{"formula": "CNRuTa", "sg": "P3m1, trigonal", "xc": "GGA-PBEsol", "Debye temperature from elastic constants [K]": 464.7}
{"formula": "fcc Al", "xc": "GGA-PBEsol", "Debye temperature from elastic constants [K]": 469.8, "experiment": "Debye temperature = 428 K (referred to 0 K)"}
{"formula": "C3Si2Ti", "sg": "I-4m2, tetragonal", "xc": "GGA-PBEsol", "Debye temperature from elastic constants [K]": 722.0}
{"formula": "Ca2AsI", "sg": "R-3m", "xc": "GGA-PBEsol", "Debye temperature from elastic constants [K]": 246.9}
{"formula": "InAlP2", "sg": "P3m1", "xc": "GGA-PBEsol", "Debye temperature from elastic constants [K]": 369.9}
{"formula": "AlNbCP", "sg": "P3m1", "xc": "GGA-PBEsol", "Debye temperature from elastic constants [K]": 448.5}
{"formula": "ordered Si0.5Ge0.5", "sg": "R-3m, rhombohedral", "xc": "GGA-PBEsol", "Debye temperature from elastic constants [K]": 449.4}
{"formula": "IrRhPt2", "sg": "P3m1", "xc": "r²SCAN", "Debye temperature from elastic constants [K]": 305.3}
{"formula": "ordered GaP0.5As0.5", "sg": "P3m1, trigonal", "xc": "GGA-PBEsol", "Debye temperature from elastic constants [K]": 374.6}
{"formula": "NbRu2Ti", "sg": "P4/mmm, tetragonal", "xc": "GGA-PBEsol", "Debye temperature from elastic constants [K]": 409.4}
{"formula": "hcp Re", "sg": "P6_3/mmc, hexagonal", "case": "under an applied pressure of 4 GPa", "xc": "GGA-PBEsol", "Debye temperature from elastic constants [K]": 407.1, "experiment": "Re (hcp, P63/mmc) at ambient pressure: Debye temperature = 415 K"}
{"formula": "AlB2As3", "sg": "I-4m2", "xc": "GGA-PBE", "Debye temperature from elastic constants [K]": 525.9}